Simulation summary

Os₂Pd₂Be₃ (I4/mmm, No. 139) by linear response in PBEsol => electron-phonon coupling λ 0.32
ZrTcSb (I4/mmm, No. 139) by linear response in r2SCAN => electron-phonon coupling λ 0.64
TlTiS₂ (P-3m1, No. 164) by linear response in r2SCAN => electron-phonon coupling λ 0.68
SrCd2Ge2 (I4/mmm) by linear response in r2SCAN => electron-phonon coupling λ 1.19
Cu₂Be (I4/mmm, No. 139) by linear response in PBEsol => electron-phonon coupling λ 0.26
ThAgTl (P6₃mc, No. 186) by linear response in PBEsol => electron-phonon coupling λ 0.33
YMgPd₂As₂ (P6₃/mmc, No. 194) by linear response in PBEsol => electron-phonon coupling λ 0.77
YAgSb₂ (P4/nmm, No. 129) by linear response in PBEsol => electron-phonon coupling λ 0.35
BaIrP (P2₁3, No. 198) by linear response in PBEsol => electron-phonon coupling λ 0.34
Li₂CuAl (F-43m, No. 216) by linear response in PBEsol => electron-phonon coupling λ 0.34
Ba₃Au (Immm, No. 71) by linear response in PBEsol => electron-phonon coupling λ 0.29
ScBeSi (P63/mmc) by linear response in PBEsol => electron-phonon coupling λ 0.35
LiPdBeAl (F-43m) by linear response in PBEsol => electron-phonon coupling λ 0.46
Rh₂IrO₆ (C2/m, No. 12) by linear response in PBEsol => electron-phonon coupling λ 0.16
K₂Be₃As₃ (P-62m, No. 189) by linear response in PBEsol => electron-phonon coupling λ 0.65
ZrTcSi (P-62m, No. 189) by linear response in PBEsol => electron-phonon coupling λ 0.20
monoclinic WP₂ by linear response in PBEsol => electron-phonon coupling λ 0.33
MgCu2-type YPt₂ by linear response in PBEsol => electron-phonon coupling λ 0.58
ScMg₄ (R-3m, No. 166) by linear response in PBEsol => electron-phonon coupling λ 0.30
LaMgZn (P-62m, No. 189) by linear response in PBEsol => electron-phonon coupling λ 0.56
RaNbO3 (R-3m) by linear response in PBEsol => electron-phonon coupling λ 0.25
LuHfPb (P4/nmm, No. 129) by linear response in PBEsol => electron-phonon coupling λ 0.29
RaSrSb (I4/mmm, No. 139) by linear response in PBEsol => electron-phonon coupling λ 0.23
AcTc4Sn2 (Cmmm) by linear response in PBEsol => electron-phonon coupling λ 0.33